DFT results

DD-RSH-CAM run on rhombohedral BaTiO3, Pt_i (remark: this charge state isn't settled) finished: nearest-neighbour Pt–O distance, charge state +6 = 1.87 Å, nearest-neighbour Pt–O distance, charge state +4 = 1.91 Å, nearest-neighbour Pt–O distance, charge state +3 = 1.90 Å, nearest-neighbour Pt–O distance, charge state +2 = 2.00 Å, nearest-neighbour Pt–O distance, charge state +1 = 2.01 Å
DD-RSH-CAM run on hafnon (HfSiO4), Pt_i finished: nearest-neighbour Pt–O distance, charge state +4 = 1.95 Å, nearest-neighbour Pt–O distance, charge state +3 = 1.96 Å, nearest-neighbour Pt–O distance, charge state +2 = 1.96 Å, nearest-neighbour Pt–O distance, charge state +1 = 2.00 Å, nearest-neighbour Pt–O distance, charge state 0 = 1.99 Å, nearest-neighbour Pt–Si distance, charge state -2 = 2.20 Å
DFT-r2SCAN run on alpha-Ga2O3 (R-3c), Pt_i (remark: the guest may have taken a host atom's site) finished: nearest-neighbour Pt–O distance, charge state +4 = 1.97 Å